First-principles data

* anatase-phase TiO2 with 1 Be substituted for Ti and 2 H inserted interstitially in a cell of 16 formula units, minimum-energy configuration among those examined, at zero applied stress: DFT (PBEsol) (remark: the same calculation in r2SCAN+rVV10 missed its lab check; the rutile cell is partly reconstructed; the rutile cell can't hold a distortion that may lower it; these methods wrongly put other TiO2 phases below rutile) total energy with respect to the rutile phase -20.9 meV per formula unit
* amorphous indium gallium zinc oxide (In:Ga:Zn = 4:2:3 in atomic ratio) with interstitial hydrogen, -1 charge, hydroxyl H on an O linked to In at 2.30, 2.33, 2.33 Å, next O at 2.35 Å from H: r2SCAN meta-GGA (remark: a learned potential made the glass; this method's wavenumbers just missed their lab check) harmonic ν(O-H) 3638 cm^-1, length of the O–H bond 0.971 Å, QTAIM charge of H 0.56 e
* gaseous IrHF, name: fluorohydridoiridium: CCSD(T)//ωB97X-D3(BJ) (remark: not checked against measurements) vertical electron detachment energy of the anion 2.82 eV
* amorphous Si2N2O surface terminated with 1.7 NH2, 3.4 OH and 3.4 NH groups per nm², reaction O-H* + Hf(NMe2)4 → O-Hf(NMe2)3* + HNMe2 (with further changes of bonds; Hf(NMe2)4 = tetrakis(dimethylamido)hafnium), 1.18 nm² surface unit cell, gas-phase pressure of 10 Pa: transition-state theory on r2SCAN+rVV10 (remark: this method missed its lab check on sticking probabilities; crowded by its periodic images; its edge-sharing tetrahedra may be unusually reactive; one patch of a glass that a learned potential made; the adsorbed molecule has a nearly broken bond; the slab has a lower form; with estimated vibrations) E_a(from adsorbed state, 250 °C) in the Arrhenius rate law 0.16 eV, log10 of the prefactor of the reaction from the adsorbed state in s⁻¹ at 250 °C 11.3, log k (base 10, k in s⁻¹) for the surface reaction from the adsorbed state at 250 °C 9.8
* the gas-phase dissociation InH(OiPr)⁻ → In(OiPr) + H⁻: ωB97M-V//ωB97X-D3(BJ) (remark: not checked against measurements) energy of dissociation at 0 K 2.03 eV
* BN(ads) on NbSi2(10-12) with Si termination: RPBE//rev-vdW-DF2 (remark: the same calculation in rev-vdW-DF2 missed its lab check) reaction energy to form it from the gases BH3, NH3 and H2 -0.85 eV
* gaseous Hf(NMe2)3(OEt), name: tris(dimethylamido)(ethoxo)hafnium: ωB97M-V without VV10//ωB97X-D3(BJ) (remark: not checked against measurements) mean static electronic polarizability volume α′ 26.4 Å³
* interstitial Pb in amorphous InGaZnO4, +3 charge state, Fermi level at the middle of the gap, averaged over supercells using the most stable site in each: PBEsol on r2SCAN geometries (remark: not checked against measurements; a learned potential made the glass) formation energy in the Pb-rich limit (bulk Pb reference) -1.38 eV, solution energy relative to a free Pb atom -4.72 eV
* Cu at the Σ19 (116)[1-10] STGB in bcc Mo, interstitial site of lowest energy, 1 impurity atom per 0.61 nm²: r2SCAN meta-GGA (remark: this method missed its lab check) E_seg relative to a substitutional site in bulk Mo (negative if bound) -0.81 eV
* CS⁻ + O dissociation channel of isolated COS⁻: ωB97M-V//ωB97X-D3(BJ) (remark: not checked against measurements; the ion is at best metastable) energy of dissociation at 0 K 6.88 eV
* aqueous C10H8N2, singlet; ligand, in any protonation state: 2,2′-bipyridine: ωB97M-V/SMD//B3LYP-D4 with 12 explicit outer waters average total IAO charge on the outer-sphere water molecules -0.20 e
* rutile-phase TiO2, (111) thin film, in-plane strain 50% of that for lattice matching to IrO2, film space group C2/m: r2SCAN+rVV10 (remark: not checked against measurements; its symmetry isn't settled) total-energy difference (strained minus stress-free cell) 8.1 meV per formula unit, mean in-plane stress σ_∥ (tension positive) -1.0 GPa, imposed in-plane lattice strain via the basal cell edge (+ = tensile) -1.20 %, in-plane lattice-mismatch strain via c (negative if compressive) 3.56 %
* gas-phase dissociative electron attachment e⁻ + GeCl2(NMe3) → GeCl(NMe3)⁻ (as loosely held pieces) + Cl: PBE0-D3(BJ)//ωB97X-D3(BJ) (remark: not checked against measurements) thermochemical threshold at 0 K 3.68 eV
* a-SiN:H with 20 at.% H (Si44N62H26 model), reaction Si-H + HF → Si-F + H2 of one molecule with one Si-H bond, cleavage of one 1.48 Å bond chosen for a low-lying transition state, the Si under attack having one H neighbor at 1.48 Å and three N at 1.69, 1.72 and 1.78 Å, the leaving H bonded to 1 Si: transition-state theory on r2SCAN+rVV10 (remark: not checked against measurements; the glass is a bond-switching model; other bonds change too; no tunnelling or back reaction) log₁₀ A (pre-exponential factor A in s⁻¹, with zero-point correction, 25 °C) 12.9, intrinsic rate constant at 400 °C with the molecule in place at the bond (log10 of the value in s⁻¹) 2.9, log₁₀ of the pseudo-first-order rate constant per bond in s⁻¹, in equilibrium with gas at 1 bar and 400 °C 2.2, log₁₀ A (pre-exponential factor A in s⁻¹, with zero-point correction, 400 °C) 12.4, intrinsic rate constant at 900 °C with the molecule in place at the bond (log10 of the value in s⁻¹) 6.9, log₁₀ of the pseudo-first-order rate constant per bond in s⁻¹, in equilibrium with gas at 1 bar and 900 °C 3.7
* gas-phase abstraction Ni(EtCp)2 + OH → Ni(cyclo[C(CHCH3)CHCHCHCH])(EtCp) + H2O: ωB97X-D3(BJ) distance between the C and H atoms of the reacting bond in the first reactant 1.10 Å, MBO(C–H) for the reacting bond in the first reactant 0.94, Hirshfeld charge of Ni in the first reactant 0.22 e, Hirshfeld atomic charge of the carbon at the reaction centre in the first reactant -0.07 e
* otherwise H-covered Si(001)-2×1, band of the Si-Si stretch of SiH3 bonded to Si (mixed with the motion of the slab's own bonds; one mode per cell) at the reacting site after the step Si2H6(g) → Si2H5* + H* (at the two atoms of one dimer (bare Si and bare Si)), 2.4 nm² cell: DFT (PBEsol) (remark: the product may have lower forms) average length of the stretching bonds 2.339 Å
* Ru(CH2CHCHCH2)* → Ru* + CH2CHCHCH2* on the Ru(10-11) surface: r2SCAN+rVV10//rev-vdW-DF2 (remark: this method puts whole depositions too far uphill) reaction energy with each species adsorbed separately -0.19 eV
* MoP (space group P-6m2), free-standing 0.84 nm thick (10-10) film, 6 atomic layers, unlike faces with the top one P-terminated, with 9.7 F atoms/nm² adsorbed in an ordered layer on the top face: RPBE on rescaled r2SCAN geometries DOS at E_F per conductor atom 0.720 states/(eV atom)
* a-TiO2 (4.1 OH/nm²), reaction C5H7O2* + H2 → Hacac + H* at a full inhibitor layer of acetylacetone (enol) (bound by Hacac + OH* → C5H7O2* + H2O; 2.0 per nm²), 1.46 nm² surface unit cell, gas-phase pressure of 10 Pa: transition-state theory on r2SCAN+rVV10 (remark: this method missed its lab check on layers' densities and losses; one patch of a glass that a learned potential made) E_a(from adsorbed state, 250 °C) in the Arrhenius rate law 1.60 eV, log10 of the prefactor of the reaction from the adsorbed state in s⁻¹ at 250 °C 11.3, log k (base 10, k in s⁻¹) for the surface reaction from the adsorbed state at 250 °C -4.1, k_B T² d ln k_des/dT for the gaseous product at 250 °C 0.72 eV, log10 of the prefactor of desorption of the gaseous product in s⁻¹ at 250 °C 18.1, base-10 logarithm of the product desorption rate constant in s⁻¹ at 250 °C 11.2
* isolated neutral P–Y diatomic system, spin-polarized (unrestricted), lowest state found: scalar-relativistic r2SCAN expectation value of S² at a separation of 1.8 Å 0.10, expectation value of S² at a separation of 2 Å 0.00, expectation value of S² at a separation of 2.2 Å 0.00
* an extra N atom in amorphous W2N, mean over cells, without zero-point energy: RPBE on rescaled r2SCAN geometries (remark: not checked against measurements; the glass itself settled at a saddle, which makes this unsure; leaves out a cell with no converged saddle; exchange with the host's own atoms wasn't searched, and may be easier; for H in metallic glasses such barriers are mostly above the measured ones; a learned potential made the glass) permeation activation energy E_P per atom with respect to N2 gas 1.49 eV
* amorphous InGaZnO4, Ga atom (bonded to 5 O; to 6 O without the defect; 2.49 Å from the defect) at an O vacancy holding one H (charge -1; as H on metal; the missing O was bonded to 1 In and 3 Ga; nearest metals Ga at 2.0 Å, Ga at 2.2 Å, Ga at 2.5 Å, In at 2.5 Å and In at 2.9 Å): r2SCAN meta-GGA (remark: not checked against measurements; a learned potential made the glass; metals trap two of the electrons, and in HSE06 such forms are almost never as stable as charge +1; without the cell's charged background, about 0.2 eV higher per unit of positive charge; with the core hole its sign may differ) Ga 1s XPS binding energy shift (initial-state approximation) referenced to the mean of all Ga sites in the defect-free film 0.41 eV, initial-state contribution to the Ga 1s binding energy shift, referenced to the same atom with no defect present 0.26 eV
* amorphous In-Ga-Zn oxide (In:Ga:Zn = 3:1:1), mean spectrum of 32 random O atoms, defect-free, 1 eV broadening, energy scale calibrated to ZnO's measured peak: r2SCAN with a full core hole (remark: such values missed their lab check; a learned potential made the glass) E_onset (O K-edge, σ = 0.25 Mb) 531.71 eV, intensity-weighted mean energy of the O K-edge absorption (528–548 eV) 538.39 eV, O K-edge XANES peak energy (peak 1 of 2) 533.7 eV, position of the 2nd of 2 oxygen K-edge absorption peaks 537.5 eV
* β-Si3N4(0001) slab terminated by 6.0 NH2 and 6.0 NH per square nanometer of surface, N atom (in C6H20N4Ta; bonded to 2 H and Ta; accepting an H bond from N) of the adsorbed product of the step N-Ta(NMe2)4* + NH3 → N-Ta(NH2)(NMe2)3* + HNMe2 (earlier: Ta(NMe2)5 binds at N-H and loses NMe2 as HNMe2), at a coverage of 0.67/nm²: PBEsol ΔSCF on r2SCAN+rVV10 geometries (remark: its lab check passed, but had no case like this; the product may have lower forms) N 1s BE (vs. E_vac of the adsorbate-free surface, one-point calibration to experiment) 401.93 eV, XPS chemical shift of N 1s from the substrate component 1.38 eV
* gas-phase dissociative ionization e⁻ + SiMe2(OEt)2 → SiMe2(OEt) + OEt⁺ (rearranged) + 2 e⁻: r2SCAN-D4//ωB97X-D3(BJ) (remark: not checked against measurements) thermochemical threshold at 0 K 11.26 eV
* α-alumina (space group R-3c), Sb(Al) center, spin state with total moment 1 μB for defect charge -3 and 0 μB for defect charge -4, metastable form of the defect at charge -4: HSE06 hybrid DFT (remark: one charge is never the lowest (negative U); an unsure charge correction) transition level ε(3-/4-) measured from the VBM 7.87 eV, transition level ε(3-/4-) measured down from the CBM 0.24 eV
* the gas-phase reaction InMe2(acac) → InMe2 + acac, acac: acetylacetonato: PBE0-D3(BJ) In-O bond length to the leaving ligand in the reactant 2.169 Å, total Wiberg-Mayer bond index to the leaving ligand 0.82, atoms-in-molecules (AIM) charge on the leaving ligand in the reactant -0.73 e, non-ZPE-corrected dissociation energy to fragments in their unrelaxed geometries 471 kJ/mol
* 3C-SiC (F-43m) with N on 3.7% of the C sites (1.8×10²¹ cm⁻³), periodic array of neutral dopants, at the undoped r2SCAN lattice, no spin-orbit coupling: LAK on r2SCAN geometries (remark: the same calculation in HSE06 missed its lab check) computed shift in bandgap energy from the undoped to the doped crystal (host-like band edges) -0.048 eV
* isolated Ru adatom on Cu(111) whose top layer contains Ge at a fraction of 1/4: transition-state theory on PBEsol with r2SCAN+rVV10's prefactor (remark: not checked against measurements; functionals disagree on its spin; the added element's arrangement is assumed; the prefactor is assumed, and may be tenfold off) surface exchange rate per path for the adatom at 25 °C 4.3e+06 s⁻¹, surface exchange rate per path for the adatom at 100 °C 6.3e+07 s⁻¹, surface exchange rate per path for the adatom at 250 °C 1.4e+09 s⁻¹, surface exchange rate per path for the adatom at 400 °C 7.4e+09 s⁻¹
* amorphous In-Ga-O with In:Ga = 1:1, O atom (bonded to 2 In and 1 Ga; 2.91 Å from the defect) at an O vacancy (charge +2; the missing O was bonded to 3 In and 1 Ga; nearest metals Ga at 2.0 Å, In at 2.3 Å, In at 2.5 Å, In at 2.7 Å and In at 3.3 Å): r2SCAN meta-GGA (remark: such values missed their lab check; a learned potential made the glass) NQCC C_Q for ¹⁷O 5.18 MHz, quadrupole asymmetry parameter η 0.16
* C (space group Fd-3m), Cl on C's site, charge +1, no free-carrier scattering, 1e20 defects/cm³: r2SCAN + T-matrix and Boltzmann transport (remark: this method missed its lab check on dopants that give free carriers) lattice thermal conductivity κ_L at 300 K for a boundary mean free path of 20 nm 56.1 W/m·K, lattice thermal conductivity κ_L at 300 K for a boundary mean free path of 100 nm 129 W/m·K, lattice thermal conductivity κ_L at 300 K for a boundary mean free path of 1000 nm 228 W/m·K
* GaAs (gallium arsenide) (space group F-43m), under uniaxial strain perpendicular to (110), in-plane lattice parameters fixed: r2SCAN meta-GGA deformation energy ΔE at 1.2% strain in tension 1.4 meV per atom, deformation energy ΔE at 3% strain in tension 8.6 meV per atom, deformation energy ΔE at 6% strain in tension 32.6 meV per atom, deformation energy ΔE at 9% strain in tension 68.8 meV per atom, deformation energy ΔE at 12% strain in tension 114.6 meV per atom, deformation energy ΔE at 15% strain in tension 167.6 meV per atom